When Ta4ON4 (space group I4/m) is calculated with r2SCAN, the density is 13.23 g/cm³, the energy above competing phases is 225 meV/atom, the cohesive energy is 7.39 eV/atom and the states at Fermi level is 0.37 per eV per atom.

When Bi2AsS2 (space group C2/m, no. 12) is calculated with r2SCAN+rVV10, the density is 7.19 g/cm³, the energy above competing phases is 15 meV/atom and the cohesive energy is 3.16 eV/atom.

When TmZr2 intermetallic (space group P6/mmm, no. 191) is calculated with r2SCAN (remark: 4f moments left out), the magnetic moment is 0.0 μB/atom.

We ran r2SCAN on Lu2Sc2SiBiTe2 (space group Cmmm, no. 65) and found that its magnetic moment is 0.0 μB/atom.